Computed values

With r²SCAN+rVV10, we obtain for the Pt_Ni defect in Ti4Ni2O in Fd-3m, No. 227 (1 in 8) a density of states N(E) averaged over approximately E_F ± 0.4 eV of 0.800 states/eV per atom, a spin polarization near the Fermi level of 15.61 %, a total spin moment per cell of 6.929 μB and a largest on-site spin moment of 0.378 μB. With GGA-PBEsol, we obtain for a neutral B vacancy in BaIr2B2 in I4/mmm (25-atom cell) a density of states N(E) averaged over approximately E_F ± 0.4 eV of 0.395 states/eV per atom. With r2SCAN meta-GGA, we obtain for Mn substituting for Pt (site 3 of 3) in Pt5Pd2Zn in Pbam (5% Mn) a density of states N(E) averaged over approximately E_F ± 0.4 eV of 0.965 states/eV per atom, a spin polarization near the Fermi level of -1.40 % and a largest on-site spin moment of 4.168 μB. Calculations on padmaite (PdBiSe) with MGGAC yield a density of states N(E) averaged over approximately E_F ± 0.4 eV of 0.383 states/eV per atom. With AM05, we obtain for B2 PdCu a density of states N(E) averaged over approximately E_F ± 0.4 eV of 1.171 states/eV per atom. With optB88-vdW, we obtain for Sr2Pt4Zn3In in P-4m2, No. 115 a density of states N(E) averaged over approximately E_F ± 0.4 eV of 0.351 states/eV per atom. With HSE06 hybrid DFT, we obtain for SrMg6Al2 in P4/mmm, No. 123 a density of states N(E) averaged over approximately E_F ± 0.4 eV of 0.381 states/eV per atom. Calculations on CaPt6B2 in P-31m, No. 162 with r²SCAN+SOC yield a density of states N(E) averaged over approximately E_F ± 0.4 eV of 0.282 states/eV per atom. With GFN1-xTB (tight binding), we obtain for MoSi5C6 in P3m1 a density of states N(E) averaged over approximately E_F ± 0.4 eV of 0.167 states/eV per atom. With GGA-PBEsol, we obtain for the neutral Hf_Ti defect in Hf3Ti2In3 in P63/mcm, No. 193 (32-atom cell) a density of states N(E) averaged over approximately E_F ± 0.4 eV of 1.029 states/eV per atom. Calculations on the Pt_Ni defect (next to 8 Al and 6 Ni) in RuNi3Al4 in P4/mmm, No. 123 (1 in 12) with AM05 yield a density of states N(E) averaged over approximately E_F ± 0.4 eV of 0.434 states/eV per atom. Calculations on Ni substituting for Co (next to 4 Co, 4 Ru and 4 Ta) in Ta2Ru3Co3 in P4mm (1 in 12) with r2SCAN meta-GGA yield a density of states N(E) averaged over approximately E_F ± 0.4 eV of 0.997 states/eV per atom. Calculations on Ni substituting for Co in CoCu6Al in Pmmm (1 in 4) with HSEsol yield a density of states N(E) averaged over approximately E_F ± 0.4 eV of 0.261 states/eV per atom, a spin polarization near the Fermi level of -3.33 %, a total spin moment per cell of 2.124 μB and a largest on-site spin moment of 2.018 μB. With GGA-PBEsol, we obtain for Ni4TiSi3 in Cmm2, No. 35 a density of states N(E) averaged over approximately E_F ± 0.4 eV of 0.502 states/eV per atom. With GGA-PBEsol, we obtain for AlB2-type YB2 in P6/mmm, No. 191 a density of states N(E) averaged over approximately E_F ± 0.4 eV of 0.353 states/eV per atom. With r2SCAN meta-GGA, we obtain for the S_P defect in ZrIrP in Pnma, No. 62 (1 in 8) a density of states N(E) averaged over approximately E_F ± 0.4 eV of 0.282 states/eV per atom. Calculations on Hf2Zr2NbN5 in I4mm, No. 107 with GGA-PBEsol yield a density of states N(E) averaged over approximately E_F ± 0.4 eV of 0.308 states/eV per atom. With GGA-PBEsol, we obtain for the neutral V_Co defect (site 1 of 2) in MgCo6Zn6 in Immm, No. 71 (26-atom cell) a density of states N(E) averaged over approximately E_F ± 0.4 eV of 0.780 states/eV per atom, a spin polarization near the Fermi level of -46.80 %, a total spin moment per cell of 13.34 μB and a largest on-site spin moment of 1.416 μB. Calculations on TiCo2P2 in P-3m1, No. 164 with GGA-PBEsol yield a density of states N(E) averaged over approximately E_F ± 0.4 eV of 0.727 states/eV per atom. With HSE06 hybrid DFT, we obtain for Hf2NbC3 in P-3m1, No. 164 a density of states N(E) averaged over approximately E_F ± 0.4 eV of 0.202 states/eV per atom. With GGA-PBEsol, we obtain for Y5AgSe4 in C2/m, No. 12 a density of states N(E) averaged over approximately E_F ± 0.4 eV of 0.491 states/eV per atom. Calculations on a neutral Al vacancy in Ca2Rh3Al in R-3m (24-atom cell) with r²SCAN+SOC yield a density of states N(E) averaged over approximately E_F ± 0.4 eV of 0.652 states/eV per atom. With DFT-LDA, we obtain for the Cu_Ag defect in Y4AgIn in P4/mmm, No. 123 (1 in 4) a density of states N(E) averaged over approximately E_F ± 0.4 eV of 1.214 states/eV per atom. With HSE12, we obtain for Li3LaNb4O12 in Im-3, No. 204 a density of states N(E) averaged over approximately E_F ± 0.4 eV of 0.145 states/eV per atom. With BEEF-vdW, we obtain for the neutral Sn_Cu defect in Cu6SnO8 in Fm-3m, No. 225 (30-atom cell) a density of states N(E) averaged over approximately E_F ± 0.4 eV of 0.444 states/eV per atom. With HSE06 hybrid DFT, we obtain for MnCrIr6 in P-6m2, No. 187 a density of states N(E) averaged over approximately E_F ± 0.4 eV of 0.674 states/eV per atom, a spin polarization near the Fermi level of 39.05 % and a largest on-site spin moment of 4.016 μB. With HSE06 hybrid DFT, we obtain for the Ge_As defect in In4NPAs2 in P-42m, No. 111 (1 in 8) a density of states N(E) averaged over approximately E_F ± 0.4 eV of 0.112 states/eV per atom. Calculations on the neutral V_As defect in NiZnAs in F-43m, No. 216 (24-atom cell) with GGA-PBEsol yield a density of states N(E) averaged over approximately E_F ± 0.4 eV of 0.444 states/eV per atom. With MS0, we obtain for the P_S defect (next to 6 Hf) in HfZrCS in P-6m2, No. 187 (1 in 8) a density of states N(E) averaged over approximately E_F ± 0.4 eV of 0.193 states/eV per atom. Calculations on SrMg6Zn4 in P-6m2 with GGA-PBEsol (remark: doubtful) yield a density of states N(E) averaged over approximately E_F ± 0.4 eV of 0.366 states/eV per atom. With r²SCAN+SOC, we obtain for the Sc_Cu defect (site 2 of 2) in enargite-type Cu3SbS4 (1 in 12) a density of states N(E) averaged over approximately E_F ± 0.4 eV of 0.303 states/eV per atom. Calculations on Ba2PtPd3Ga4 in C222, No. 21 with HSE06 hybrid DFT (remark: doubtful: it relaxed to a cell whose proportions differ from the given one's by over 8%) yield a density of states N(E) averaged over approximately E_F ± 0.4 eV of 0.427 states/eV per atom.